Computed values

unsupported (001) nanosheet comprising 6 cationic layers of t-Hf0.5Zr0.5O2 (P42/nmc), indexed on a 3.6 × 3.6 × 5.2 Å cell, Hf and Zr in alternate planes, at +3% biaxial strain, bare, held to its symmetry
functional: r²SCAN on r²SCAN+rVV10 geometries
remark: not checked against measurements
E_bulk(parent crystal, same strain) − E_bulk(monoclinic P21/c, unstrained): 207.1 meV per cation